Formula; Symmetry; Case; Functional; Remark; Result
ordered In₀.₅Ga₁.₅O₃; Cm, monoclinic; -1% axial strain in the [100] direction; GFN1-xTB (tight binding); -; "E_strained − E_unstrained 0.453 meV per atom; uniaxial stress σ (positive in tension) -1.219 GPa"
ordered AlP₀.₅As₀.₅; R3m, rhombohedral; (0001)-plane biaxial strain: +3.6%, cell clamped out of plane; GFN1-xTB (tight binding); -; "E_strained − E_unstrained 26.02 meV per atom; average in-plane stress (tensile positive) 4.934 GPa"
alpha-Si3N4; P31c; -1.5% biaxial strain in the (11-20) plane; GFN1-xTB (tight binding); -; "E_strained − E_unstrained 5.532 meV per atom; average in-plane stress (tensile positive) -5.250 GPa"
Pb2SSe; P4/mmm; -1.2% biaxial strain in the (001) plane; PBEsol; -; "E_strained − E_unstrained 4.132 meV per atom; average in-plane stress (tensile positive) -1.992 GPa"
WAl₅; P6₃22, hexagonal; -0.8% axial strain in the [0001] direction; EAM (force field); -; "E_strained − E_unstrained 0.307 meV per atom; uniaxial stress σ (positive in tension) -0.737 GPa"
CdTe; -; under uniaxial strain of +1% in the [001] direction, other dimensions fixed; SCAN; -; "E_strained − E_unstrained 0.833 meV per atom; uniaxial stress σ (positive in tension) 0.521 GPa"
Ag2ZnSnTe4; I-42m; -4.5% uniaxial strain along [001]; PBEsol; -; "E_strained − E_unstrained 5.126 meV per atom; uniaxial stress σ (positive in tension) -1.062 GPa"
L10 PtPd; -; under biaxial strain of -0.5% in the (001) plane; EAM (force field); -; "E_strained − E_unstrained 0.500 meV per atom; average in-plane stress (tensile positive) -1.079 GPa"
Zr₂Co₂In; P4/mbm, tetragonal; -3% axial strain in the [100] direction; SevenNet-l3i5 (machine-learned potential); -; "E_strained − E_unstrained 2.954 meV per atom; uniaxial stress σ (positive in tension) -1.811 GPa"
TaNb4C5; C2/m; +3% uniaxial strain along [010]; PET-OMAD-S (machine-learned potential); -; "E_strained − E_unstrained 9.240 meV per atom; uniaxial stress σ (positive in tension) 9.290 GPa"
KNbO₃; Pm3̄m, cubic; under biaxial strain of +2% in the (001) plane; LAK; -; "E_strained − E_unstrained 12.77 meV per atom; average in-plane stress (tensile positive) 8.082 GPa"
marcasite FeS₂; -; under biaxial strain of +1% in the (001) plane; PBE; -; "E_strained − E_unstrained 2.748 meV per atom; average in-plane stress (tensile positive) 3.380 GPa"
RuCo₄Cu; C2/m, monoclinic; -2.4% axial strain in the [100] direction; MACE-MPA-0 (machine-learned potential); -; "E_strained − E_unstrained 6.372 meV per atom; uniaxial stress σ (positive in tension) -7.298 GPa"
SnSi₅C₆; P3m1, trigonal; under biaxial strain of +0.75% in the (0001) plane; PET-OMat-S (machine-learned potential); -; "E_strained − E_unstrained 1.837 meV per atom; average in-plane stress (tensile positive) 3.407 GPa"
Cd2HgZnS4; P3m1; -2% uniaxial strain along [11-20]; PBEsol; -; "E_strained − E_unstrained 1.672 meV per atom; uniaxial stress σ (positive in tension) -1.064 GPa"
TiTaCo₈Cu₂; R3m, rhombohedral; -2% axial strain in the [0001] direction; EAM (force field); -; "E_strained − E_unstrained 3.159 meV per atom; uniaxial stress σ (positive in tension) -4.055 GPa"
SnC; P6₃mc, hexagonal; -2.4% axial strain in the [11̄00] direction; PBE; -; "E_strained − E_unstrained 6.754 meV per atom; uniaxial stress σ (positive in tension) -5.406 GPa"
ordered W₀.₂₅Mo₀.₇₅S₂; -; 2D slab, uniaxial strain εxx = +1.5%, x ∥ shortest lattice vector; Stillinger-Weber (force field); -; "E_strained − E_unstrained 2.006 meV per atom; 2D uniaxial stress σ (positive in tension) 1.504 N/m"
Ag₇Cd; Cmmm, orthorhombic; (010)-plane biaxial strain: +2%, cell clamped out of plane; LDA; doubtful; E_strained − E_unstrained 10.70 meV per atom
RuNi2Si6; P-3m1; +0.8% biaxial strain in the (0001) plane; PBEsol; doubtful; E_strained − E_unstrained 1.421 meV per atom
GeSi₂O₆; C222, orthorhombic; +3% axial strain in the [001] direction; PBEsol; -; "E_strained − E_unstrained 2.847 meV per atom; uniaxial stress σ (positive in tension) 2.203 GPa"
In₂AlN₃; P3̄m1, trigonal; -2.4% axial strain in the [112̄0] direction; MACE-MPA-0 (machine-learned potential); -; "E_strained − E_unstrained 5.348 meV per atom; uniaxial stress σ (positive in tension) -6.350 GPa"
ScRuP; P6̄2m, hexagonal; under biaxial strain of +1% in the (0001) plane; PET-OMAD-S (machine-learned potential); -; "E_strained − E_unstrained 2.974 meV per atom; average in-plane stress (tensile positive) 3.187 GPa"
NiO; R3̄m, rhombohedral; -1.5% axial strain in the [112̄0] direction; rigid-ion Morse (force field); -; "E_strained − E_unstrained 1.965 meV per atom; uniaxial stress σ (positive in tension) -4.576 GPa"